With PBEsol on HSE06 geometries, we obtain for a N vacancy next to a C-for-N substitution in wurtzite aluminium nitride (charge -1, spin 1/2, about Cs symmetry, nucleus: Al with 3 N at 1.90 to 1.95 Å, with the most spin, mean of 2 alike) a quadrupole coupling constant CQ(²⁷Al) of 5.87 MHz and an atomic spin population (Voronoi partitioning) of 0.160 electrons. Calculations on the reaction C2H6* → 2 CH3* on Si-terminated C49-TiSi2(021) (axes a < c < b) with optB88-vdW//rev-vdW-DF2 (remark: not checked against measurements) yield a reaction energy with each species adsorbed separately of -0.92 eV. With r2SCAN, we obtain for the P21/c phase of HfO2 (epitaxially strained to the (111) plane of the polar phase at 0% biaxial strain, in its own lowest-energy orientation) (remark: not checked against measurements; the monoclinic phase is strongly distorted) a relative energy with respect to the ferroelectric Pca2_1 film of 24.4 meV per formula unit. Calculations on vacancy-trapped hydrogen in copper (Fm-3m) (equilibrium vacancies, 1 bar H2, compound formation excluded) with RPBE on rescaled r²SCAN geometries (remark: not checked against measurements) yield a log₁₀ ceq (dissolved H atoms per host atom, T = 100 °C) of -19.8, a log₁₀ ceq (dissolved H atoms per host atom, T = 400 °C) of -12.1 and a log₁₀ ceq (dissolved H atoms per host atom, T = 800 °C) of -8.5. Calculations on an O atom (bonded to 3 In and 1 Zn at 1.93 to 2.28 Å) (the lower in coupling of 2 such) in amorphous In-Ga-Zn oxide (In:Ga:Zn = 5:1:3) (defect-free, quenched sample 1) with r²SCAN with semicore states (remark: such values missed their lab check; a learned potential made the glass) yield a NQCC C_Q for ¹⁷O of 1.28 MHz. With r²SCAN on HSE06 geometries, we obtain for a Hf-for-Al substitution in α-aluminum(III) oxide (charge 0, spin 1/2, about C3 symmetry, nucleus: Al with 6 O at 1.86 to 2.00 Å, 2.78 Å from the atom with the most spin) (remark: the isotropic part lacks core polarization) an isotropic component of the aluminum-27 hyperfine interaction of -5.05 MHz and a b(²⁷Al) = (A∥ − A_iso)/2 of 1.14 MHz. Calculations on F_O in amorphous In-Ga-Zn-O (In:Ga:Zn = 1:3:2) (oxygen position formerly bound to gallium (1.82 Å) and zinc (1.99, 2.00, 2.02 Å), electron chemical potential at the CBM, atomic references ½F2 and ½O2) with HISS (remark: a learned potential made the glass; not checked against measurements; one site in one model) yield a defect formation energy E^f[X^q] for q = +1 of -0.19 eV and a defect formation energy E^f[X^q] for q = -1 of 0.16 eV. Calculations on the reaction [C7H18NO2Si]* + Ru(tmm)(CO)3 → [C7H18NO2Si]Ru(tmm)(CO)2* + CO (Ru(tmm)(CO)3 = tricarbonyl(trimethylenemethane)ruthenium) at a full inhibitor layer of (3-aminopropyl)triethoxysilane (bound by APTES + H* → SiC7H18NO2* + C2H6O; 1.4 per nm²) on amorphous SiO2 with 4.1 OH per 100 Å² of surface (cell footprint 1.45 nm²) with r²SCAN+rVV10 (remark: not checked against measurements; an unconfirmed saddle; one patch of a glass that a learned potential made; other bonds change too; the slab has a lower form) yield a transition-state energy referenced to the reactants at infinite separation of 1.05 eV and a transition-state energy relative to the adsorbed state of 1.69 eV. With HSE06, we obtain for an N(Si)2 dangling-bond defect near the Si(001)/Si3N4 interface (depth in a-Si3N4 = 3.1 Å, relative to interface 1) (remark: one site in one model; one charge is only metastable; the glass itself may hold the carrier; this method missed its lab check) a trap energy ET − EV for the 0/-1 transition, referenced to the Si valence band of -0.09 eV. Calculations on an O atom (bonded to 3 In at 2.01 to 2.59 Å) in low-density amorphous InGaZnO4 (5.53 g/cm³) (quenched structure 4, no defects) with HSE06 on r²SCAN geometries (remark: such values missed their lab check; a learned potential made the glass) yield a NQCC C_Q for ¹⁷O of 5.13 MHz. Calculations on the Br–Zr pair (neutral atoms, isolated) (putative electronic ground state) with scalar-relativistic r²SCAN yield an energy separation of the two lowest-lying electronic configurations found at an internuclear distance of 2.2 Å of 0.02 eV. Calculations on the reaction RuO4 → RuO3* + O* on bare tetragonal W2N(001), of the β-Mo2N type (10 Pa gas pressure, 1.46 nm² cell) with transition-state theory on r²SCAN+rVV10 (remark: this method missed its lab check on sticking probabilities; a higher saddle may lie on the way; other bonds change too; the saddle may be that of another motion; the slab has a lower form) yield an Arrhenius activation energy Ea with the adsorbed state as initial state, T = 250 °C of 1.04 eV, a base-10 logarithm of the Arrhenius A factor for reaction from the adsorbed precursor state in s⁻¹ at 250 °C of 13.7, a log10 of the forward rate constant from the adsorbed state (s⁻¹) at 250 °C of 3.6 and a log10 of the site-normalized forward reaction rate in s⁻¹ at 250 °C, treating the reaction as irreversible of 3.5. Calculations on substitutional N next to substitutional B in diamond cubic elemental silicon (Fd-3m) (charge -1, spin 1/2, about C3v symmetry, nucleus: Si with 4 Si at 2.36 to 2.39 Å, 8.16 Å from the atom with the most spin, mean of 6 alike) with DD-PBE0 on HSE06 geometries (remark: sensitive to the k-mesh; rough, as it's sensitive to the k-mesh; the isotropic part lacks core polarization) yield a ²⁹Si Fermi contact term of -7.19 MHz and an anisotropic ²⁹Si hyperfine constant b (A∥ = a + 2b) of -0.13 MHz. With r²SCAN on r²SCAN+rVV10 geometries, we obtain for an N atom (bonded to 2 C and Zr; one of 2 alike) of intact adsorbed Zr(NMe2)4 on p(2×1)-O/Mo(110) (0.5 ML, threefold hollow) (surface coverage 0.89 nm⁻²) (remark: partly dissociated, with a bond stretched by over 18%) a ground-state q_Bader(N) of -1.29 e and a peak-to-peak variation of the initial-state nitrogen 1s shift among like atoms of 0.10 eV. Calculations on the reaction Hf(OiPr)4 → Hf(OiPr)3* + OiPr* (Hf(OiPr)4 = tetraisopropoxohafnium) on amorphous TiO2 with 4.1 OH per 100 Å² of surface (cell footprint 1.46 nm²) with ωB97M-V//r²SCAN+rVV10 (remark: not checked against measurements; one patch of a glass that a learned potential made) yield a ΔE, separated reactants → adsorbed products of -2.41 eV. Calculations on N on O's site with added F near the interface of amorphous SiO2 on amorphous InGaZnO4 (model 2) (depth in a-InGaZnO4 = 6.4 Å, relative to interface 1) with HSE06 (remark: one site in one model; shallow levels aren't counted; a nearby site is lower; a lower state of another sort isn't counted; includes a wider rearrangement of the stack; its depth differs with its charge) yield a stable charge state at the VBM of amorphous InGaZnO4 of 4 e and a stable charge q with the Fermi energy at the amorphous InGaZnO4 conduction-band edge of -2 e. With ωB97M-V/SMD//B3LYP-D4, we obtain for the reaction of H3PO4 with GeF3–OSiH3 (model compound for oxidized SiGe) that cleaves the Ge–O linkage in aqueous solution (associative pathway, 3 additional explicit waters, etchant concentration 1 mol/L) (remark: this method missed its lab check) an effective activation Gibbs energy at 25 °C (maximum rise above the lowest preceding minimum, reactants included) of 53.6 kJ/mol and a common logarithm of the transition-state theory (TST) rate per bond per second in 1 molar etchant at 25 °C of 3.4. Calculations on NHNH* dissociation to NHN* + H* at the (211) surface of rhodium with harmonic transition-state theory on optB88-vdW//rev-vdW-DF2 (remark: the same calculation in rev-vdW-DF2 missed its lab check on barriers) yield a log10 kf(200 °C) in s⁻¹ of 4.2, a log10 kf(300 °C) in s⁻¹ of 5.9, a log10 kf(400 °C) in s⁻¹ of 7.1, a base-10 logarithm of the per-site reverse rate constant in s⁻¹ at 300 °C and unit coverages of 1.9 and a log₁₀ of the surface reaction probability per collision from the gas phase at 300 °C of 0.0. With PBE0-D3(BJ)//ωB97X-D3(BJ), we obtain for the complexed product pair [MoF5···SiF(NH2)3] from the reaction of MoF6 with Si(NH2)3 in the gas phase (doublet; second reactant: a molecular model of a K centre, which is a threefold Si with an unpaired electron; surface modeled: silicon nitride) (remark: not checked against measurements) an enthalpy change from the free reactants at 298 K of -432.8 kJ/mol. Calculations on the reactant-side complex on the gas-phase pathway from CH3C(O)OH + cyclo[OSiH2OSiH2OSiH2] to CH3C(O)OSiH2OSiH2OSiH2OH (singlet; second reactant: a molecular model of a siloxane ring of three Si; surface modeled: silica) with ωB97M-V//ωB97X-D3(BJ) (remark: not checked against measurements) yield an enthalpy change from the free reactants at 298 K of -29.8 kJ/mol. With transition-state theory on r²SCAN+rVV10 (no better than guessing on published processes), we obtain for the initial uptake of tricarbonyl(2,3-dimethylbutadiene)ruthenium after the inhibitor butanethiol (100 Pa; a layer with a one-molecule gap in each cell wherever it stays) on clean Cu(111) vs. SiOCH modelled as methylated a-SiO2 with 2.8 Si-CH3/nm² and 1.4 OH/nm² (p_precursor = 10 Pa) (remark: this method missed its lab check on sticking probabilities; first steps on ideal surfaces, not a film's selectivity; one patch of a glass that a learned potential made; the slab may have a lower form; this approach missed its lab check on selectivity; uptake on Cu(111) is rough; uptake on SiOCH may be too low) a log10 uptake rate on Cu(111) minus log10 uptake rate on SiOCH at 150 °C of -19.4. Calculations on Pd2 cluster adsorbed on monolayer WSe2 (unreacted with the surface) with r²SCAN+rVV10 (remark: this method missed its lab check) yield an energy of the heaped or upright form less the flat-lying form of 1.91 eV. With binary-encounter-Bethe (BEB) theory on Hartree-Fock orbitals with an ωB97M-V threshold, we obtain for gaseous SiMe(OMe) (name: methoxo(methyl)silicon) (remark: not checked against measurements) a Maxwellian electron-impact ionization rate coefficient at Te = 2 eV of 4.9e-16 m³/s, a Maxwellian electron-impact ionization rate coefficient at Te = 3 eV of 3e-15 m³/s, a Maxwellian electron-impact ionization rate coefficient at Te = 5 eV of 1.6e-14 m³/s and a Maxwellian electron-impact ionization rate coefficient at Te = 10 eV of 7.7e-14 m³/s. With CCSD(T)//ωB97X-D3(BJ), we obtain for Br⁻ production by DEA to gas-phase SbBr2(NH2) with SbBr(NH2) as the neutral fragment (remark: not checked against measurements) a minimum energy thermochemically required for the reaction at 0 K of -0.40 eV.